Computed values

r2SCAN+rVV10 with HSE06 band edges gives P4/nmm LaOCl(001) on Fm-3m K2S(110) a valence band lineup (film measured from the substrate) of -2.47 eV and a conduction band lineup (film measured from the substrate) of -0.221 eV.